- TeSe3O8 [C2]: MS-B86bl (remark: doubtful: the cell and its end members may not have kept one structure) excess enthalpy over a mechanical mixture of P41212 TeO2 and P41212 SeO2 -4.113 meV atom⁻¹
- Te3SeO8 [C2]: MS-B86bl (remark: doubtful: the cell and its end members may not have kept one structure) excess enthalpy over a mechanical mixture of P41212 TeO2 and P41212 SeO2 3.51 meV atom⁻¹